Simulation summary

r²SCAN predicts that an ordered alloy with Pt substituting for 1 of 16 Mo atoms in Mo (Im-3m, no. 229) (Mo15Pt (Pm-3m), neutral cell, [100] uniaxial tension with lateral and shear stresses relaxed) has a true tensile stress (at 1% tensile strain) of 3.22 GPa, a true tensile stress (at 2.5% tensile strain) of 7.65 GPa, a true tensile stress (at 5% tensile strain) of 14.1 GPa, a true tensile stress (at 7.5% tensile strain) of 18.9 GPa, a true tensile stress (at 10% tensile strain) of 22.2 GPa and a true tensile stress (at 11.2% tensile strain) of 22.7 GPa.
RPBE predicts that CTa (Fm-3m, no. 225) ([110] tensile deformation with full transverse and shear relaxation) has a true tensile stress (at 1% tensile strain) of 4.77 GPa, a true tensile stress (at 2.5% tensile strain) of 11.5 GPa, a true tensile stress (at 5% tensile strain) of 21.1 GPa and a true tensile stress (at 7.5% tensile strain) of 29.4 GPa.
r²SCAN predicts that Al2Pt (Fm-3m, no. 225) (fluorite-type, strain applied normal to the (100) planes, in-plane lattice constrained) has a true tensile stress (at 18% tensile strain) of 22.2 GPa, a true tensile stress (at 21% tensile strain) of 24.5 GPa and a true tensile stress (at 24% tensile strain) of 26.3 GPa.
r²SCAN predicts that AlCo (Pm-3m, no. 221) (under uniaxial strain perpendicular to (110), in-plane lattice parameters fixed) (remark: run without spin, though a magnetic state lies lower at the highest stress) has a true tensile stress (at 1.2% tensile strain) of 4.63 GPa, a true tensile stress (at 3% tensile strain) of 11.0 GPa, a true tensile stress (at 6% tensile strain) of 19.8 GPa, a true tensile stress (at 9% tensile strain) of 26.7 GPa and a true tensile stress (at 12% tensile strain) of 31.9 GPa.
PBEsol gives W (Pm-3n, no. 223) (A15 crystal, stretched in the [100] direction, cell otherwise free to relax) (remark: past the first instability in r2SCAN) a true tensile stress (at 15% tensile strain) of 42.5 GPa, a true tensile stress (at 17.5% tensile strain) of 45.0 GPa, a true tensile stress (at 20% tensile strain) of 46.7 GPa, a true tensile stress (at 22.5% tensile strain) of 47.9 GPa, a true tensile stress (at 25% tensile strain) of 48.7 GPa and a true tensile stress (at 27.5% tensile strain) of 49.2 GPa.
RPBE predicts that MoSi2 (P6222, no. 180) (C40 crystal, stretched in the [2-1-10] direction, cell otherwise free to relax) (remark: treated as a metal, though r2SCAN gives it a small gap) has a true tensile stress (at 1% tensile strain) of 3.43 GPa, a true tensile stress (at 2.5% tensile strain) of 8.04 GPa, a true tensile stress (at 5% tensile strain) of 14.5 GPa, a true tensile stress (at 7.5% tensile strain) of 19.7 GPa, a true tensile stress (at 10% tensile strain) of 23.5 GPa and a true tensile stress (at 12.5% tensile strain) of 26.0 GPa.
r²SCAN gives CW (P-6m2, no. 187) (WC-type, uniaxial strain perpendicular to (11-20), lateral lattice parameters fixed) a true tensile stress (at 18% tensile strain) of 71.7 GPa, a true tensile stress (at 21% tensile strain) of 75.3 GPa, a true tensile stress (at 24% tensile strain) of 77.5 GPa, a true tensile stress (at 27% tensile strain) of 78.3 GPa, a true tensile stress (at 30% tensile strain) of 78.0 GPa and a true tensile stress (at 33% tensile strain) of 76.8 GPa.
PBEsol predicts that Al3Sc (Pm-3m, no. 221) (L12 structure, tension along [100] at a constant pressure of 4 GPa, other stresses relaxed, stress and strain taken relative to the hydrostatic state) (remark: past the first instability in r2SCAN) has a true tensile stress (at 45% tensile strain) of 21.9 GPa, a true tensile stress (at 47.5% tensile strain) of 21.9 GPa, a true tensile stress (at 50% tensile strain) of 21.7 GPa and a true tensile stress (at 52.5% tensile strain) of 21.5 GPa.
PBEsol predicts that PdSi (Pnma, no. 62) (MnP-type, b < a < c, uniaxial tension along [010], all other stress components relaxed) (remark: past the first instability in r2SCAN) has a true tensile stress (at 15% tensile strain) of 12.8 GPa, a true tensile stress (at 17.5% tensile strain) of 13.3 GPa and a true tensile stress (at 20% tensile strain) of 12.9 GPa.
r²SCAN gives TiB2 (P6/mmm) (AlB2-type structure, in tension along [2-1-10], other stresses relaxed) a true tensile stress (at 15% tensile strain) of 64.0 GPa and a true tensile stress (at 17.5% tensile strain) of 68.7 GPa.
PBEsol predicts that BAs (F-43m) (in uniaxial strain normal to (100), lateral lattice held) has a true tensile stress (at 1.2% tensile strain) of 3.29 GPa, a true tensile stress (at 3% tensile strain) of 8.05 GPa, a true tensile stress (at 6% tensile strain) of 15.5 GPa, a true tensile stress (at 9% tensile strain) of 22.3 GPa, a true tensile stress (at 12% tensile strain) of 28.5 GPa and a true tensile stress (at 15% tensile strain) of 34.0 GPa.
PBEsol gives OZn (P63mc, no. 186) (wurtzite, uniaxial strain perpendicular to the (11-20) plane, in-plane lattice parameters fixed) a true tensile stress (at 1.2% tensile strain) of 2.40 GPa, a true tensile stress (at 3% tensile strain) of 5.89 GPa, a true tensile stress (at 6% tensile strain) of 11.3 GPa, a true tensile stress (at 9% tensile strain) of 16.1 GPa, a true tensile stress (at 12% tensile strain) of 20.2 GPa and a true tensile stress (at 15% tensile strain) of 23.3 GPa.
RPBE predicts that CdS (F-43m, no. 216) ([100] tensile deformation with full transverse and shear relaxation) (remark: past the first instability in r2SCAN) has a true tensile stress (at 40% tensile strain) of 17.2 GPa, a true tensile stress (at 42.5% tensile strain) of 17.8 GPa, a true tensile stress (at 45% tensile strain) of 18.3 GPa, a true tensile stress (at 47.5% tensile strain) of 18.6 GPa, a true tensile stress (at 50% tensile strain) of 18.8 GPa and a true tensile stress (at 52.5% tensile strain) of 18.9 GPa.
r²SCAN gives an ordered alloy with Ga substituting for 1 of 16 Cu atoms in Cu (Fm-3m, no. 225) (Cu15Ga (neutral, Im-3m), loaded in tension along [110] with the transverse and shear stresses relaxed) a true tensile stress (at 8.1% tensile strain) of 4.81 GPa, a true tensile stress (at 8.8% tensile strain) of 4.66 GPa and a true tensile stress (at 10% tensile strain) of 4.16 GPa.
PBEsol predicts that Co (P63/mmc, no. 194) (pulled along [0001] under a steady isostatic pressure of 8 GPa, otherwise free to deform, stress and strain zeroed after pressurization) (remark: past the first instability in PBEsol) has a true tensile stress (at 12.5% tensile strain) of 38.5 GPa, a true tensile stress (at 15% tensile strain) of 42.3 GPa, a true tensile stress (at 17.5% tensile strain) of 45.0 GPa, a true tensile stress (at 20% tensile strain) of 46.7 GPa, a true tensile stress (at 22.5% tensile strain) of 47.7 GPa and a true tensile stress (at 25% tensile strain) of 48.1 GPa.
RPBE gives GeNi (Pnma, no. 62) (MnP-type, b < a < c, uniaxial tension along [010], all other stress components relaxed) a true tensile stress (at 1% tensile strain) of 0.86 GPa, a true tensile stress (at 2.5% tensile strain) of 2.21 GPa, a true tensile stress (at 5% tensile strain) of 4.44 GPa, a true tensile stress (at 7.5% tensile strain) of 6.50 GPa, a true tensile stress (at 10% tensile strain) of 8.43 GPa and a true tensile stress (at 12.5% tensile strain) of 10.2 GPa.
PBEsol gives SZn (F-43m, no. 216) ([111] tensile deformation with full transverse and shear relaxation) a true tensile stress (at 13.8% tensile strain) of 13.3 GPa, a true tensile stress (at 15% tensile strain) of 13.3 GPa, a true tensile stress (at 16.2% tensile strain) of 13.0 GPa and a true tensile stress (at 17.5% tensile strain) of 11.8 GPa.
PBEsol predicts that NiAl (Pm-3m) (under a constant hydrostatic tension of 2 GPa, in tension along [100], other stresses relaxed, stress and strain counted from the hydrostatic state) (remark: past the first instability in r2SCAN) has a true tensile stress (at 55% tensile strain) of 40.0 GPa, a true tensile stress (at 57.5% tensile strain) of 40.2 GPa, a true tensile stress (at 60% tensile strain) of 40.2 GPa, a true tensile stress (at 62.5% tensile strain) of 39.9 GPa and a true tensile stress (at 65% tensile strain) of 39.3 GPa.
PBEsol gives an ordered alloy with Y substituting for 1 of 16 Ru atoms in Ru (P63/mmc, no. 194) (charge-neutral Ru15Y cell with P-6m2 symmetry, under [0001] uniaxial tensile stress, remaining stresses zero) a true tensile stress (at 1% tensile strain) of 4.45 GPa, a true tensile stress (at 2.5% tensile strain) of 10.6 GPa, a true tensile stress (at 5% tensile strain) of 19.3 GPa, a true tensile stress (at 7.5% tensile strain) of 25.8 GPa, a true tensile stress (at 10% tensile strain) of 29.4 GPa and a true tensile stress (at 12.5% tensile strain) of 30.8 GPa.
PBEsol predicts that Ga2O3 (R-3c, no. 167) (corundum phase, under uniaxial tensile stress in the [0001] direction) (remark: past the first instability in r2SCAN) has a true tensile stress (at 21.9% tensile strain) of 46.0 GPa and a true tensile stress (at 22.5% tensile strain) of 44.4 GPa.
r²SCAN gives Ge3N4 (P63/m, no. 176) (isostructural with β-Si3N4, [10-10] tensile strain under uniaxial stress conditions) a true tensile stress (at 1% tensile strain) of 2.03 GPa, a true tensile stress (at 2.5% tensile strain) of 5.74 GPa, a true tensile stress (at 5% tensile strain) of 11.9 GPa, a true tensile stress (at 7.5% tensile strain) of 17.9 GPa, a true tensile stress (at 10% tensile strain) of 23.8 GPa and a true tensile stress (at 12.5% tensile strain) of 29.4 GPa.
RPBE predicts that BeSe (F-43m, no. 216) ([110] tensile deformation with full transverse and shear relaxation) has a true tensile stress (at 30% tensile strain) of 13.7 GPa.
r²SCAN gives AlTi (P4/mmm, no. 123) (L1_0 structure, deformed only along the normal to (001), lattice in the plane held) (remark: run without spin, though a magnetic state lies lower at the highest stress; past the first instability in r2SCAN) a true tensile stress (at 6% tensile strain) of 9.99 GPa, a true tensile stress (at 9% tensile strain) of 14.0 GPa, a true tensile stress (at 12% tensile strain) of 17.4 GPa, a true tensile stress (at 15% tensile strain) of 20.1 GPa, a true tensile stress (at 18% tensile strain) of 22.5 GPa and a true tensile stress (at 21% tensile strain) of 24.6 GPa.
PBEsol predicts that HfO2 (Pca21, no. 29) (polar orthorhombic cell, lattice parameters b < c < a, [001] uniaxial tension, remaining stresses fully relaxed) has a true tensile stress (at 10% tensile strain) of 25.2 GPa and a true tensile stress (at 12.5% tensile strain) of 12.0 GPa.
PBEsol predicts that TaAl3 (I4/mmm) (D022 structure, under a constant hydrostatic pressure of 8 GPa, in tension along [001], other stresses relaxed, stress and strain counted from the hydrostatic state) (remark: past the first instability in r2SCAN) has a true tensile stress (at 17.5% tensile strain) of 36.1 GPa, a true tensile stress (at 20% tensile strain) of 38.1 GPa, a true tensile stress (at 22.5% tensile strain) of 39.4 GPa, a true tensile stress (at 25% tensile strain) of 40.1 GPa, a true tensile stress (at 27.5% tensile strain) of 40.3 GPa and a true tensile stress (at 30% tensile strain) of 40.2 GPa.
r²SCAN predicts that AlAs (F-43m, no. 216) (pulled along [111] under a steady isostatic pressure of 8 GPa, otherwise free to deform, stress and strain zeroed after pressurization) has a true tensile stress (at 1% tensile strain) of 1.57 GPa, a true tensile stress (at 2.5% tensile strain) of 3.93 GPa, a true tensile stress (at 5% tensile strain) of 7.81 GPa, a true tensile stress (at 7.5% tensile strain) of 11.6 GPa, a true tensile stress (at 10% tensile strain) of 15.2 GPa and a true tensile stress (at 12.5% tensile strain) of 18.4 GPa.
r²SCAN gives V (Im-3m, no. 229) ([100] tensile deformation with full transverse and shear relaxation) (remark: past the first instability in r2SCAN) a true tensile stress (at 7.5% tensile strain) of 10.9 GPa, a true tensile stress (at 10% tensile strain) of 13.5 GPa, a true tensile stress (at 12.5% tensile strain) of 15.8 GPa, a true tensile stress (at 15% tensile strain) of 17.3 GPa, a true tensile stress (at 17.5% tensile strain) of 17.9 GPa and a true tensile stress (at 18.8% tensile strain) of 17.7 GPa.
PBEsol predicts that O2Si (P41212, no. 92) (α-cristobalite, uniaxial tension along [001], other stresses relaxed) (remark: past the first instability in r2SCAN) has a true tensile stress (at 42.5% tensile strain) of 47.7 GPa, a true tensile stress (at 45% tensile strain) of 51.3 GPa, a true tensile stress (at 47.5% tensile strain) of 54.6 GPa, a true tensile stress (at 50% tensile strain) of 52.7 GPa, a true tensile stress (at 51.2% tensile strain) of 51.7 GPa and a true tensile stress (at 52.5% tensile strain) of 50.1 GPa.
r²SCAN predicts that CdTe (F-43m) (in uniaxial strain normal to (110), lateral lattice held) (remark: past the first instability in r2SCAN) has a true tensile stress (at 18% tensile strain) of 6.74 GPa, a true tensile stress (at 21% tensile strain) of 6.88 GPa, a true tensile stress (at 24% tensile strain) of 6.79 GPa and a true tensile stress (at 27% tensile strain) of 6.54 GPa.
PBEsol predicts that Rh (Fm-3m, no. 225) ([221] tensile deformation with full transverse and shear relaxation) has a true tensile stress (at 1% tensile strain) of 4.72 GPa, a true tensile stress (at 2.5% tensile strain) of 11.0 GPa, a true tensile stress (at 5% tensile strain) of 19.2 GPa and a true tensile stress (at 7.5% tensile strain) of 24.4 GPa.
PBEsol gives O2Sn (P42/mnm, no. 136) (rutile-type, [100] uniaxial tension, all other stress components relaxed) (remark: past the first instability in r2SCAN) a true tensile stress (at 25% tensile strain) of 23.7 GPa, a true tensile stress (at 27.5% tensile strain) of 24.4 GPa, a true tensile stress (at 30% tensile strain) of 24.3 GPa, a true tensile stress (at 32.5% tensile strain) of 24.2 GPa and a true tensile stress (at 35% tensile strain) of 23.6 GPa.
PBEsol gives InN (P63mc, no. 186) (hexagonal wurtzite, tensile loading parallel to [2-1-10], cell otherwise free to deform) a true tensile stress (at 15% tensile strain) of 17.5 GPa, a true tensile stress (at 17.5% tensile strain) of 19.0 GPa, a true tensile stress (at 18.2% tensile strain) of 19.0 GPa, a true tensile stress (at 18.9% tensile strain) of 19.1 GPa, a true tensile stress (at 20% tensile strain) of 19.0 GPa and a true tensile stress (at 21.2% tensile strain) of 18.4 GPa.